| Compound | Space group | Case | Method | Remark | Phonon frequency (below which 50% of the heat is carried) [THz] | Phonon mean free path (below which 50% of the heat is carried) [nm] |
|---|---|---|---|---|---|---|
| 4H-SiC | P63mc | Er on Si's site, 4H polytype, quasi-cubic (k) Si site, charge -1, no free-carrier scattering, 1e20 defects/cm³, 300 K, relaxation-time approximation | PBEsol (partly with r2SCAN force constants) + T-matrix and Boltzmann transport | the same calculation in r2SCAN missed its lab check on dopants that give free carriers; the defect's scattering is probably a little low; from a small supercell, whose images affect the defect strongly | 5.8 | 83 |